compound & symmetry & method & magnetic moment [Bohr magnetons per atom] \\
\hline
Sc2Ge & I4/mmm & r²SCAN & 0.20 \\
AlO$_3$V & R3c & r2SCANh & 0.40 \\